LAK run on CuP2 [P21/c] finished: formation energy = -0.16 eV per atom; vs experiment: formation enthalpy -121 kJ/mol, or -0.418 eV/atom (298.15 K)
r2SCAN+rVV10 run on K2CuNbS4 [Fddd] finished: formation energy = -1.23 eV per atom
BEEF-vdW run on Tl6SI4 [P4/mnc] finished: formation energy = -0.66 eV per atom; vs experiment: formation enthalpy -595.1 kJ/mol (298 K, EMF)
r2SCANh run on zinc aluminate spinel finished: formation energy = -2.93 eV per atom; vs experiment: formation enthalpy -493.6 kcal/mol (gahnite, 298 K)